Calculated properties

DFT (PBEsol) run on germanium disulphide (GeS2) [#72] finished: CBM effective mass = 0.62 m_e
DFT (PBEsol) run on PbCd2SSe2 [#8], at the lattice parameters of HgCd2SSe2 finished: CBM effective mass = 0.52 m_e
r²SCAN+D3(BJ) run on C18H4Br4N4S4 [P-1] (remark: doubtful) finished: CBM effective mass = 1.34 m_e
r2SCAN meta-GGA run on α-trizinc diphosphide, uniaxial [001] strain of +2.4%, laterally clamped finished: CBM effective mass = 0.19 m_e
rev-vdW-DF2 run on GaAlSe2 [P-6m2] finished: CBM effective mass = 0.55 m_e
AM05 run on bismuth(III) fluoride (BiF3) [#194] finished: CBM effective mass = 2.09 m_e
DFT-LDA run on Be2CuScTe4 [#121] finished: CBM effective mass = 0.74 m_e
OFR2 run on selenium(VI) oxide (SeO3) [#63], at 2 GPa finished: CBM effective mass = 0.61 m_e
LAK run on SrLa2RuO6 [R-3] (remark: doubtful) finished: CBM effective mass = 2.77 m_e
AM05 run on MgHg2Pb2Te5 [#44] (remark: doubtful) finished: CBM effective mass = 0.39 m_e
DFT-LDA run on Cu2CdSiS2Se2 [#42] finished: CBM effective mass = 0.12 m_e
r2SCAN meta-GGA run on Ba5N2SeS [Cm], on the lattice of Sr5N2SeS finished: CBM effective mass = 0.55 m_e
optB86b-vdW run on C11H24Cl6Ga2Te2 [#2] finished: CBM effective mass = 2.17 m_e
revTPSS run on neon (Ne) [#225], at 4.5 GPa finished: CBM effective mass = 0.71 m_e [experiment: Ne (solid, Fm-3m) at ambient pressure: electron mass 0.5 m_e (from Wannier series of CH3I impurity, impurity exciton spectra)]
DFT-LDA run on strontium pyrotantalate (Sr2Ta2O7) [#36], uniaxial strain ε = +1.5% along [010] finished: CBM effective mass = 0.65 m_e
r2SCAN meta-GGA run on LuScTa2O8 [#3], -0.75% equibiaxial strain in (100) finished: CBM effective mass = 1.81 m_e
r²SCAN+rVV10 run on ordered MgS0.25Se0.75 [#25] finished: CBM effective mass = 0.24 m_e
r2SCAN meta-GGA run on Cu4Cl2IBr [#82] finished: CBM effective mass = 0.22 m_e
HSE12s run on C2As2O6S2 [#15], at 6 GPa (remark: doubtful) finished: CBM effective mass = 2.30 m_e
TASK run on MgIn2SiO6 [R-3] finished: CBM effective mass = 0.36 m_e
r2SCAN meta-GGA run on In3GaAl2As6 [#8], +2.4% equibiaxial strain in (001) finished: CBM effective mass = 0.05 m_e
DFT-LDA run on BeMg4Te5 [#82] finished: CBM effective mass = 0.15 m_e
r2SCAN meta-GGA run on PbAg2GeS3Se [#4] finished: CBM effective mass = 0.54 m_e
r2SCAN meta-GGA run on KCa2BiO5 [#71] finished: CBM effective mass = 0.59 m_e
HISS run on C16H22N2O4S [#1] finished: CBM effective mass = 1.86 m_e
DFT (PBEsol) run on In2Ga2P3As [#6], +0.75% equibiaxial strain in (001) (remark: doubtful: the gap is so narrow that the bands may be inverted) finished: CBM effective mass = 0.05 m_e
rVV10 run on carbon diselenide (CSe2) [#205], at 0.5 GPa finished: CBM effective mass = 1.57 m_e
LAK run on Sn2TeO5 [P-421c] finished: CBM effective mass = 2.03 m_e
mBJ run on Sr2Lu2O5 [P4/mmm] finished: CBM effective mass = 0.48 m_e
rVV10 run on C6H8N2O2S [#14] (remark: doubtful) finished: CBM effective mass = 1.85 m_e
r2SCAN meta-GGA run on Li2RaPbSe4 [#121] finished: CBM effective mass = 0.44 m_e
r2SCAN meta-GGA run on Sc4In3N7 [#139], at 3 GPa finished: CBM effective mass = 0.34 m_e